## GaN (gallium nitride), defect pair of Ga-site Ge and Ga-site Mn, charge +1, spin 2, about C1 symmetry, nucleus: Ga with 4 N at 1.93 to 1.98 Å, 3.18 Å from the atom with the most spin
DD-PBE0 on HSE06 geometries results
remark: the isotropic part lacks core polarization
isotropic ⁶⁹Ga hyperfine coupling a: 17.7 MHz
axial ⁶⁹Ga hyperfine coupling b (A∥ = a + 2b): 0.98 MHz

## silicon dangling bond with two Si neighbors and one O neighbor, near the interface between Si(001) and HfO₂, 0.6 Å into the Si from interface 2, the lower (001) face of Si against HfO2, total charge 0, reaction: Si• + HCl → Si-Cl + H
r²SCAN+rVV10 results
remark: one path at one site in one model; not checked against measurements
reaction energy from separated reactants to separated products: 0.13 eV

## orthorhombic NiSi (nickel silicide) (Pnma), Ir randomly substituted for Ni, 3.1 per 100 lattice sites, or 6% of the Ni sites, atoms at rest, averaged over directions
LDA + Kubo-Greenwood on PBEsol geometries results
remark: over 15% unsure, as the sampled cells differ
residual resistivity: 16.4 μΩ cm
residual resistivity per defect concentration: 5.2 μΩ cm per % of sites

## α-cristobalite SiO₂(101) surface with 4.9 single silanol groups/nm², reaction O-WF5* + H2S → O-WF4(SH)* + HF (co-reactant's ligand exchange; following O-H* + WF6 → O-WF5* + HF; the grafted W is bonded to one O of the surface), 1.63 nm² cell
HSE06-D3(BJ)//r²SCAN+rVV10 with a ωB97M-V cluster correction results
remark: r2SCAN+rVV10 missed its lab check on barriers; a higher saddle may lie on the way
activation barrier (from the adsorbed state): 1.23 eV
transition-state energy (relative to the separated reactants): 0.83 eV
reverse barrier (from the adsorbed products): 0.54 eV
overall barrier (largest rise from any state to a later one, desorption included): 1.23 eV

## Ge–Si bond cleavage in GeH₃-SiH₃ (a cluster model of SiGe) by NH₂O⁻ in aqueous solution, 3 further explicit waters, etchant at 1 mol/L, direct path with no adduct
ωB97M-V/SMD//B3LYP-D4 results
remark: this method missed its lab check; ωB97M-V's barriers for Ge and SiGe are far above those from measured etch rates
gas-phase electronic part of the Gibbs energy barrier at 25 °C: 61.4 kJ/mol
continuum solvation part of the Gibbs energy barrier at 25 °C: 26.2 kJ/mol
zero-point part of the Gibbs energy barrier at 25 °C: -11.2 kJ/mol
thermal enthalpy part of the Gibbs energy barrier at 25 °C: 3.7 kJ/mol
entropic (-TΔS) part of the Gibbs energy barrier at 25 °C: 39.5 kJ/mol

## HfZrO4 (Pc), Ta on Hf's site next to a vacancy of Zr, an ordered alloy, in its lowest form at each charge
HSE06 results
remark: the supercell may bias an open shell's anisotropy; not checked against measurements
slope of the formation energy with tensile biaxial strain in the (001) plane (charge -4, Fermi level at the valence band top): -99 meV/%
slope of the formation energy with tensile strain under uniaxial stress along [100] (charge -4, Fermi level at the valence band top): 58 meV/%

## zinc-blende GaAs (F-43m), Be on Ga's site next to N on As's site, charge -1, atom: Be with 1 N at 1.77 Å and 3 As at 2.43 to 2.44 Å, part of the defect
PBEsol ΔSCF on r²SCAN geometries results
remark: such values missed their lab check, which had only other elements; one k-point can split like atoms by about 0.3 eV; less sure, as charge may have moved towards the hole
core-level Be 1s binding-energy shift (relative to Be on Ga's site at charge -1): 0.76 eV

## tetragonal intermetallic NbAl₃ (I4/mmm), Al-site vanadium, the lowest of the inequivalent sites, rich limits set by the pure elements or spontaneous vacancies, ignoring other compounds
PBEsol on r²SCAN geometries results
remark: not checked against measurements
solution energy (Nb-rich, V from bulk V): 0.85 eV
solution energy (Al-rich, V from bulk V): 1.41 eV

## Fe(110) (one adatom), reaction Fe(hfac)* + Hhfac(g) → Fe(hfac)2* + 0.5 H2(g) at the added Fe atom (originally bonded to 4 Fe), 1.44 nm² cell
r²SCAN+rVV10 results
remark: not checked against measurements; crowded by its periodic images
reaction energy of the ligand's uptake: -3.38 eV

## bare monoclinic-phase ZrO₂ (001) substrate, surface Zr atom (bonded to 5 O, and to O of the adsorbate; 0.9 Å below the adsorbate-free surface's top heavy atom) beside reacted MeOH (split into CH3O (on Zr) and H (on O)), coverage 0.93 per nm²
PBEsol ΔSCF on r²SCAN+rVV10 geometries results
remark: its lab check passed, but had no case like this; the surface is metastable, as it has a lower form; other products may be lower; less sure for a transition metal in a compound
core-level Zr 3d5/2 binding-energy shift (relative to the substrate's own line): 0.01 eV

## C on Si's site with added H near the interface of Si4O5N2 on Si(001), 3.5 Å into the Si from interface 1
HISS results
remark: one site in one model; not checked against measurements
passivation reaction energy (negative if exothermic) exchanging atoms with H2 molecules (Fermi level at mid-gap of Si): -0.13 eV

## wurtzite ZnO (P63mc), Al on Zn's site next to Li on Zn's site, charge 0, Cs symmetry, local vibrational mode: the 4th highest of 10, mostly of atoms other than the defect's Al and Li
r²SCAN results
share of the mode's kinetic energy (on an O 1.80 Å from the defect's Al, the higher in share of 2 such): 0.36
share of the mode's kinetic energy (on an O 1.80 Å from the defect's Al, the lower in share of 2 such): 0.23
share of the mode's kinetic energy (on an O 1.79 Å from the defect's Al): 0.22
share of the mode's kinetic energy (on an O 1.76 Å from the defect's Al): 0.10
share of the mode's kinetic energy (on the defect's Al): 0.04

## gaseous BMe3(NHMe2), name: (dimethylamine)trimethylboron
binary-encounter-Bethe (BEB) theory on Hartree-Fock orbitals with an ωB97M-V threshold results
remark: not checked against measurements
electron energy at the peak of the ionization cross section: 74 eV

## the gas-phase dissociative electron attachment e⁻ + Sc(NH2)(OEt)2 → Sc(OEt)2 + NH2⁻
r²SCAN-D4//ωB97X-D3(BJ) results
remark: not checked against measurements
thermochemical threshold energy at 0 K: 3.53 eV

## a-SiO₂ (low density) containing one interstitial Ni atom, mean over cells' lowest sites
HSE06 on r²SCAN geometries results
remark: not checked against measurements; the glass is a bond-switching model
transition level above valence band (+2/+1): 2.07 eV
transition level above valence band (+1/0): 5.14 eV
transition level above valence band (0/-1): 5.80 eV

## cubic OsSi (osmium silicide) (Pm-3m), free-standing [100] NW (diameter 0.94 nm), 16 atoms per repeat, as Os8Si8, 300 K, current along the wire
PBEsol + non-self-consistent spin-orbit coupling on rescaled r²SCAN geometries results
remark: not checked against measurements; functionals differ widely on its moments; its moments gain little, and may vanish with more k-points
ballistic conductance: 7.48 G₀
ballistic conductance per cross-sectional area: 0.839 ×10¹⁵ S/m²
ratio to the bulk's ballistic conductance per area: 2.36
ratio to the bulk's conductivity (at the same constant relaxation time): 0.879

## orthorhombic TiSi₂ (titanium silicide) (Fddd), Cl randomly substituted for Si, 2.9 per 100 lattice sites, or 4% of the Si sites
LDA on PBEsol geometries results
density of states at the Fermi level: 0.30 states/(eV atom)

## sapphire (Al₂O₃), defect pair of O-site Cl and Al-site Ga, charge +1, atom: Ga with 5 O at 1.82 to 2.16 Å and 1 Cl at 2.30 Å, part of the defect
r²SCAN results
Bader charge of Ga (ground state): 1.95 e

## Nb_4 cluster adsorbed on a freestanding MoS₂ monolayer with a top-side S vacancy concentration of 1/16, lowest form found, unreacted with the surface
rev-vdW-DF2 results
remark: the same calculation in r2SCAN+rVV10 missed its lab check; rests on an intact structure that is metastable against reacting with the surface; the program warned about an electronic state; the flat form isn't level
binding energy per atom against free atoms (positive if bound): 5.49 eV

## sp²-bonded amorphous BN with a single Ca interstitial, charge 0, mean over cells
HSE06 on r²SCAN geometries results
remark: not checked against measurements; the glass is a bond-switching model; the guest binds to a flaw of the glass in some cells; a lower path may be missing
barrier to migrate 10 Å from its lowest site: 2.76 eV

## amorphous In-Ga-Zn oxide (In:Ga:Zn = 3:2:1), Zn atom (bonded to 5 O at 1.99 to 2.21 Å), defect-free, quenched sample 8
HSE06 on r²SCAN geometries results
remark: such values missed their lab check; a learned potential made the glass
quadrupole coupling C_Q of ⁶⁷Zn: 10.7 MHz

## hydroxylated (-111) surface of monoclinic HfO₂ with 2.3 terminal and 2.3 bridging OH groups per nm², surface Hf atom (bonded to 6 O, and to Cl of the adsorbate; 1.9 Å below the adsorbate-free surface's top heavy atom; one of 2 alike) beside intact adsorbed WCl6, coverage 0.76 per nm²
HSE06 ΔSCF on r²SCAN+rVV10 geometries results
remark: its lab check passed, but had no case like this; its calibration, in a metal, may not carry over; at best metastable, as a reacted form is lower; a bond of the surface opens; less sure for a transition metal in a compound
core-level Hf 4f7/2 binding energy (from the vacuum level of the adsorbate-free surface, calibrated to one measured line): 21.43 eV

## Pt monomer on Rh(110)
r²SCAN+rVV10 results
remark: this method missed its lab check on barriers; the slab's magnetism may be an artefact
hopping diffusion barrier in the easiest direction: 0.765 eV
hopping diffusion barrier in the second easiest direction: 1.597 eV
barrier for exchange with a surface atom: 0.838 eV

## near-interface O dangling bond bonded to two Hf for a-HfO₂ on 1L-MoS₂, 1.4 Å into the amorphous HfO2 from interface 2
HISS results
remark: one site in one model; shallow levels aren't counted
stable charge with the Fermi level at the VBM of monolayer MoS2: 1 e
stable charge with the Fermi level at the CBM of monolayer MoS2: -1 e

## solid V(C8H7F3NO2)3 (C8H7F3NO2 has SMILES Cc1nc(C=C([O-])C(F)(F)F)oc1C), molecular crystal, space group P21/c, 4 formula units per primitive cell
r²SCAN-D4//rev-vdW-DF2 results
remark: the same calculation in rev-vdW-DF2 missed its lab check on differences between like compounds
static sublimation energy (no vibrations): 158.8 kJ/mol
sublimation enthalpy at 298 K (estimated as the static energy minus 2RT): 153.8 kJ/mol
D4 dispersion part of the static sublimation energy: 97.9 kJ/mol

## clean Mo(110), band of the wag of CH2 bonded to C and three Mo (one mode per cell) at the reacting site after the step ZnEt2 → ZnEt* + Et*, 1.1 nm² cell
rev-vdW-DF2 results
remark: not checked against measurements; the product may have lower forms
infrared intensity (per cell, field normal to the surface): 1.4 km/mol

## V_O with added N near the a-La₂O₃/a-SiO₂ interface, 0.5 Å into the amorphous La2O3 from interface 1
HSE06 results
remark: one site in one model; a nearby site is lower; a lower state of another sort isn't counted; a lower structure may be missing; a lower electronic state wasn't relaxed; includes a wider rearrangement of the stack; not checked against measurements
binding energy (positive if bound) relative to a free N atom (Fermi level at the VBM of amorphous La2O3): 5.88 eV

## cubic intermetallic AuAl₂ (Fm-3m), isolated 2.97 nm thick (110) slab, 14 atomic layers
r²SCAN results
density of states at the Fermi level: 0.326 states/(eV atom)

## reaction Ru(C2H5)Cp(CO)2* + O* → Ru(C2H4)Cp(CO)2* + OH* on Ru(10-11)
rev-vdW-DF2 results
remark: this method missed its lab check; the barrier may be far too high, as the path may not begin at the reactant's lowest pose; only an estimate, as no saddle converged; further bonds break past the saddle
activation barrier from the separately adsorbed reactants: 1.21 eV

## clean Cu(111), C atom (bonded to O and Ni) of intact adsorbed Ni(CO)4, coverage 1.14 per nm²
r²SCAN ΔSCF on r²SCAN+rVV10 geometries results
remark: its lab check passed, but had no case like this
core-level C 1s binding energy (from the Fermi level, calibrated to one measured line): 286.66 eV

## non-crystalline In–Ga–Zn oxide with [In]:[Ga]:[Zn] = 3:1:1, O atom (neighbours Zn at 1.91 Å (which has 4 O), In at 2.04 Å (4 O), In at 2.11 Å (5 O); 2.33 Å from the defect) at an O vacancy (charge 0; the missing O was bonded to 2 In and 2 Zn; nearest metals Zn at 1.5 Å, In at 1.9 Å, In at 2.3 Å, Zn at 2.3 Å and Zn at 3.5 Å)
r²SCAN with a full core hole results
remark: such values missed their lab check; a learned potential made the glass; it may ionize in a larger cell
shift of the onset of the O K-edge absorption (relative to the same atom without the defect): -0.27 eV
shift of the centroid of the O K-edge absorption (relative to the same atom without the defect): -0.09 eV

## HF-mediated Zr–O bond scission in the ZrO₂ model cluster Zr(OH)₃-OZr(OH)₃ in water, 6 further explicit waters, etchant at 1 mol/L, an alternative to the lowest path found, a path on which the metal first binds the new group
PBE0-D3(BJ)/SMD//B3LYP-D4 results
remark: this method missed its lab check; the vibrations don't confirm a saddle; the metal has fewer neighbors than in many solids, so may react far more easily than its film; the metal may hold too few waters; ωB97M-V's barriers on metals are below measured ones; forms with a further bridge, which can be much lower, were left out
Gibbs energy barrier at 25 °C (largest rise from the reactants or any minimum reached first): 38.5 kJ/mol